DFT results

The reaction O-H* + Ir(MeCp)(chd) → O-Ir(chd)* + MeCpH (Ir(MeCp)(chd) = (1,3-cyclohexadiene)(methylcyclopentadienyl)iridium) on methylated amorphous SiO2 (a model of SiOCH), with 2.8 Si-CH3 and 1.4 OH per nm² (1.45 nm² cell, gas at 10 Pa) was studied in transition-state theory on HSE06-D3(BJ)//r2SCAN+rVV10 (remark: not checked against measurements; one patch of a glass that a learned potential made; the slab may have a lower form), where its kB T² d ln k_des/dT for the gaseous product at 250 °C equals 1.21 eV and its common logarithm of k_des in s⁻¹ for the volatile product at 250 °C equals 6.7.